compound; symmetry; theory; remark; excess enthalpy over a mechanical mixture of P3m1 LaAuAsH and P3m1 LaAuPH [meV/atom]
Au3La3As2PH3; R3; PBE0; doubtful: it includes the strain energy of another functional's geometry; -2.286